| compound | space group | case | functional | computed largest gap near EF [eV] | computed HOMO-LUMO gap [eV] |
|---|---|---|---|---|---|
| rhombohedral CdZn6Te7 | R3m, No. 160 | - | DFT-HSE06 | 2.013 | 2.013 |
| VSn3S6Se2 | Cm | - | DFT-r2SCAN | 0.317 | 0.317 |
| monoclinic LiSb3O8 | P2_1/c, No. 14 | - | DFT-HSE06 | 2.969 | 2.969 |
| orthorhombic Ba3PAs | Cmmm, No. 65 | point defect Sn(As) (4-fold site), 1 in 6 | DFT-r2SCAN | 0.261 | 0.261 |